First-principles data

[PET-OMAD-S (machine-learned potential)] Ga7P3As4 (R3m): shear modulus (Hill average) = 40.16 GPa, Young's modulus (Hill average) = 101.1 GPa, elastic constant C11 = 132.0 GPa, elastic constant C12 = 43.95 GPa, elastic constant C13 = 34.16 GPa, elastic constant C33 = 140.9 GPa
[SevenNet-l3i5 (machine-learned potential)] Y3Ag2Al (P4/mmm): shear modulus (Hill average) = 22.25 GPa, Young's modulus (Hill average) = 60.19 GPa, elastic constant C11 = 82.89 GPa, elastic constant C12 = 56.65 GPa, elastic constant C13 = 61.67 GPa, elastic constant C33 = 87.42 GPa